{"compound": "bare TiN(100)", "system": "surface Ti atom (bonded to H and 5 N; 0.1 Å below the adsorbate-free surface's top heavy atom; one of 2 alike) beside intact adsorbed SiH4, coverage 0.86 per nm²", "method": "RPBE ΔSCF on r²SCAN+rVV10 geometries", "remark": "its lab check passed, but had no case like this; its calibration, in a metal, may not carry over", "core-level Ti 2p3/2 binding energy (from the Fermi level, calibrated to one measured line) [eV]": 454.82}
{"compound": "pristine C54 TiSi2(001)", "system": "surface Ti atom (bonded to H and 8 Si; 0.1 Å above the adsorbate-free surface's top heavy atom) beside intact adsorbed SiH4, surface concentration Γ = 0.64 nm⁻²", "method": "r²SCAN ΔSCF on r²SCAN+rVV10 geometries", "remark": "its lab check passed, but had no case like this; the thin slab distorts; the surface is metastable, as it has a lower form; its calibration, in a metal, may not carry over", "core-level Ti 2p3/2 binding energy (from the Fermi level, calibrated to one measured line) [eV]": 453.95}
{"compound": "monoclinic HfO2(010) between TiN(001) electrodes", "system": "Ti atom (bonded to 1 H at 1.85 Å and 5 N at 2.01 to 2.18 Å; bonded to the added H; in the electrode's outer plane) at interstitial H (1.7 Å into the monoclinic HfO2(010) from the electrode's outer plane) in a stack", "method": "PBEsol ΔSCF on r²SCAN geometries", "remark": "atoms' shifts narrowly missed their lab check; one small model of the interface; the stack has a lower, rebuilt form; includes a wider rearrangement of the stack; atoms move off their sites", "core-level Ti 2p3/2 binding energy (from the Fermi level, calibrated to one measured line) [eV]": 455.31, "core-level Ti 2p binding-energy shift (relative to the mean line inside the electrode without the defect) [eV]": -0.21, "initial-state part of the Ti 2p shift (relative to the mean line inside the electrode without the defect) [eV]": -0.28, "final-state (screening) part of the Ti 2p shift (relative to the mean line inside the electrode without the defect) [eV]": 0.07}
{"compound": "surface-hydroxylated anatase TiO2(001) (4.7 OH_t/nm²)", "system": "Ti atom (in C6H18N3Ti; bonded to 3 N, and to O of the surface) of the adsorbed product of the step O-H* + Ti(NMe2)4 → O-Ti(NMe2)3* + HNMe2, surface concentration Γ = 0.78 nm⁻²", "method": "HSE06 ΔSCF on r²SCAN+rVV10 geometries", "remark": "its lab check passed, but had no case like this; the real surface's full reconstruction is left out; its calibration, in a metal, may not carry over; the product may have lower forms; less sure for a transition metal in a compound", "core-level Ti 2p3/2 binding energy (from the vacuum level of the adsorbate-free surface, calibrated to one measured line) [eV]": 460.99}